r²SCAN run on CsMn4N3 in P4/mmm finished: enthalpy of formation = -0.35 eV per atom
r²SCAN run on TiTa2N2 in R-3m finished: enthalpy of formation = -1.34 eV per atom
r²SCAN run on NdCuSb2 in P4/nmm finished: enthalpy of formation = -0.77 eV per atom
r²SCAN run on zirconium nitride bromide (ZrNBr) in Pmmn finished: enthalpy of formation = -1.89 eV per atom
r²SCAN run on cesium silicofluoride (Cs2SiF6) in P-3m1 finished: enthalpy of formation = -3.42 eV per atom [experimental value: Cs2SiF6 (Fm-3m): formation enthalpy = -2801 kJ/mol (298 K)]
r2SCAN+rVV10 run on RbScTiO4 in P-1 finished: enthalpy of formation = -3.25 eV per atom
r²SCAN run on Ga3Al3O6N2 in R-3m finished: enthalpy of formation = -2.19 eV per atom
r2SCAN+U+rVV10 run on MnTiBr4 in P-3m1 finished: enthalpy of formation = -1.36 eV per atom
r2SCAN+rVV10 run on Ba(OH)2·2H2O in Pm finished: enthalpy of formation = -1.47 eV per atom
r²SCAN run on VCoB2 in Pnma finished: enthalpy of formation = -0.46 eV per atom
HSEsol run on ordered AlAs0.25P0.75 in P-43m finished: enthalpy of formation = -0.68 eV per atom
r²SCAN run on ZrCo3Si2 in P6/mmm finished: enthalpy of formation = -0.58 eV per atom
r2SCAN+rVV10 run on TlPrHgTe3 in Cmcm finished: enthalpy of formation = -0.88 eV per atom
PBE run on HP-LaPtSn, NSP calculation finished: enthalpy of formation = -1.07 eV per atom
PBE run on TlCdBr3 in Pnma finished: enthalpy of formation = -0.89 eV per atom
PBE run on SrZnO2 in Pnma finished: enthalpy of formation = -2.07 eV per atom
r²SCAN run on LuIrSe3 in Pnma finished: enthalpy of formation = -1.05 eV per atom
PBE run on Cs2Au2SnS4 in Fddd finished: enthalpy of formation = -0.73 eV per atom
r²SCAN run on NaAg2TiS4 in P-42m finished: enthalpy of formation = -0.79 eV per atom
HSE06 run on strontium hexafluorogermanate (SrGeF6) in R-3m finished: enthalpy of formation = -3.19 eV per atom
PBE run on TmCu4In in F-43m finished: enthalpy of formation = -0.29 eV per atom
r²SCAN run on ScMnCo4 in P-6m2 finished: enthalpy of formation = -0.13 eV per atom
r2SCAN+rVV10 run on strontium dihydroxide (Sr(OH)2) in Cmc2_1 finished: enthalpy of formation = -1.94 eV per atom [experimental value: Sr(OH)2 (Pnma): formation enthalpy = -1.988 eV/atom (298 K)]
r2SCAN+rVV10 run on FrSbS2 in P21/c finished: enthalpy of formation = -0.83 eV per atom